Calculated properties

crystal	space group	case	theory	remark	result
ZrSnS2Se2	#6	2D slab, layer count 1	r²SCAN+rVV10	doubtful: it includes the strain energy of another functional's geometry	ΔHf -0.98 eV/atom
L12 Pt3Mn	Pm-3m	(111) surface, 6.8 Å film	PET-OMat-S (machine-learned potential)	-	E_surf 1.61 J/m2
FeCo2O4 spinel	-	-	PET-OMat-S (machine-learned potential)	-	isotropic Poisson ratio (VRH) 0.340; vL (polycrystal) 7.261 km s⁻¹; speed of sound (shear waves, polycrystal) 3.571 km s⁻¹; Debye temperature ΘD from the average sound velocity 555.0 K
YAl3N4 (11-20)	#156	8.2-Å-thick slab	DFT (PBEsol)	doubtful: it includes the strain energy of another functional's geometry	E_surf 1.25 J/m2
CaF2-type nickel disilicide (111)	-	9.3-Å-thick slab	DFT (LDA)	doubtful: it includes the strain energy of another functional's geometry	E_surf 1.39 J/m2
HfZrSi4	Pmma	(100) surface, 5.5 Å film	DFT (PBE)	-	E_surf 1.62 J/m2
WRuO4	#65	-	DFT (PBEsol)	-	ΔHf -1.62 eV/atom
Li4RhH4	I4/m	(001) surface, 6.0 Å film	DFT (PBEsol)	-	mean density of states in a window of roughly ±0.2 eV centred on EF 0.184 states/eV per atom
HfSSe	#11	2D slab, number of layers: 3	PBE+rVV10L	-	electron affinity 5.09 eV
WGeSi	#107	neutral nitrogen in an interstitial position, calculated in a cell of 27 atoms	DFT (PBEsol)	-	maximum host-atom displacement Δr_max 0.218 Å
HfZrSe4	C2/m	sheet, 2 layers	r²SCAN+D3(BJ)	doubtful	effective mass of electrons 0.39 mₑ
SnBiSbTe4	-	2D slab	LAK	doubtful	electron affinity 4.03 eV
RuRhCoAl3 (010)	#38	6.2-Å-thick slab	DFT (PBEsol)	-	mean density of states in a window of roughly ±0.2 eV centred on EF 0.797 states/eV per atom
HfTaS2Te2	-	neutral tellurium vacancy in a sheet, vs. pure elements, 36 atoms/cell	MACE-MPA-0 (machine-learned potential)	-	formation energy 1.85 eV
Li2TaNbS6	#146	-	DFT (PBE)	-	calculated band gap Eg 0.86 eV
Ba2LaRuO6	#148	iridium-on-ruthenium substitution, 25% Ir substitution	DFT (PBEsol)	doubtful: the moment doesn't fit the electron count, so bands are partly filled on this k-mesh	calculated largest gap near EF 0.262 eV